DFT results

GaH3 (space group Fd-3m, cubic) by revPBE+D3(BJ) => bulk modulus 31 GPa
Nb2PdS6 (space group C2/m, monoclinic) by rev-vdW-DF2 => density of electronic states g(E) within roughly 0.2 eV on either side of the Fermi level 0.161 states/eV per atom